At the DFT-PBEsol level, Ni4EuBaP4 (#12) ((100)-plane biaxial strain: +2.4%, cell clamped out of plane) shows an average nearest-neighbor distance ⟨dNN⟩ of 2.430 Å, a d_min(P–first shell) of 2.210 Å and a maximum distance from P to its first-shell neighbors of 2.309 Å. Experiment gives HfO2 (Fm-3m) a = 5.115 Å (fluorite). According to DFT-PBEsol, cubic HfO2 (remark: doubtful) has an average nearest-neighbor distance ⟨dNN⟩ of 2.185 Å, a unit-cell parameter a of 5.047 Å and a ⟨dNN⟩ (Hf site, 8-fold coordination) of 2.185 Å. According to DFT-PBEsol, ZnCoO2 (#8) ((001)-plane biaxial strain: -2.25%, cell clamped out of plane) has an average nearest-neighbor distance ⟨dNN⟩ of 1.901 Å, a d_min(O–first shell) of 1.877 Å and a maximum distance from O to its first-shell neighbors of 1.953 Å. At the DFT-PBE level, MgGeSn2N4 (#5) (+4.5% shear deformation between [001] and [010]) shows an average nearest-neighbor distance ⟨dNN⟩ of 2.041 Å. According to DFT-PBE, cubic BaZrO3 (Pm-3m) (+1% uniaxial strain along [111], other dimensions held) has an average nearest-neighbor distance ⟨dNN⟩ of 2.299 Å, a d_min(Ba–first shell) of 2.995 Å and a maximum distance from Ba to its first-shell neighbors of 3.015 Å. At the DFT-PBEsol level, GeSi6 (#160) ((0001)-plane biaxial strain: +2%, cell clamped out of plane) shows an average nearest-neighbor distance ⟨dNN⟩ of 2.378 Å, a d_min(Ge–first shell) of 2.415 Å and a maximum distance from Ge to its first-shell neighbors of 2.418 Å. According to DFT-PBEsol, AlB6N4As3 (#8) (using the AlB6N4P3 cell parameters) has an average nearest-neighbor distance ⟨dNN⟩ of 1.711 Å and an average first-shell bond length around the As site of 2.039 Å. At the DFT-PBEsol level, a freestanding sheet of GeBi2Te4 shows an average nearest-neighbor distance ⟨dNN⟩ of 3.001 Å, a distance between the outermost atomic planes of 11.13 Å, a unit-cell parameter a of 4.262 Å and a ⟨dNN⟩ (Bi site, 6-fold coordination) of 3.129 Å. At the DFT-PBEsol level, FeCoNi2B2 (Fmm2) (+2.4% uniaxial strain along [010], other dimensions held) shows an average nearest-neighbor distance ⟨dNN⟩ of 2.117 Å, a d_min(Co–first shell) of 2.153 Å and a maximum distance from Co to its first-shell neighbors of 2.677 Å. At the DFT-PBE level, PbSrZr2O6 (Amm2) (on the lattice of BaSrZr2O6) shows an average nearest-neighbor distance ⟨dNN⟩ of 2.141 Å and a ⟨dNN⟩ (Pb site, 12-fold coordination) of 3.011 Å. According to DFT-PBEsol, NiMnF4 (#65) (using the FeNiF4 cell parameters) has an average nearest-neighbor distance ⟨dNN⟩ of 1.993 Å and a ⟨dNN⟩ (Mn site, 6-fold coordination) of 2.068 Å. According to PBE+D3(BJ), Ga4TeSe2S (#156) (+1% strain along [11-20], no Poisson relaxation) has an average nearest-neighbor distance ⟨dNN⟩ of 2.474 Å, a d_min(Ga–first shell) of 2.420 Å and a maximum distance from Ga to its first-shell neighbors of 2.616 Å. At the DFT-PBE level, InGaAsSb (#156) ((0001)-plane biaxial strain: +1.5%, cell clamped out of plane) shows an average nearest-neighbor distance ⟨dNN⟩ of 2.655 Å, a d_min(Sb–first shell) of 2.694 Å and a maximum distance from Sb to its first-shell neighbors of 2.887 Å. According to DFT-PBE, Sn2ZrCaSi2 (#44) (using the CaZrGe2Si2 cell parameters) has an average nearest-neighbor distance ⟨dNN⟩ of 2.633 Å and an average first-shell bond length around the Sn site of 2.524 Å. At the DFT-PBE level, Co3LiNa2O6 (#12) ((001)-plane biaxial strain: +3%, cell clamped out of plane) shows an average nearest-neighbor distance ⟨dNN⟩ of 2.046 Å, a d_min(O–first shell) of 1.953 Å and a maximum distance from O to its first-shell neighbors of 2.003 Å. At the DFT-PBE level, FeCo (Pm-3m) (on the lattice of TiCo) shows an average nearest-neighbor distance ⟨dNN⟩ of 2.582 Å and a ⟨dNN⟩ (Fe site, 8-fold coordination) of 2.582 Å.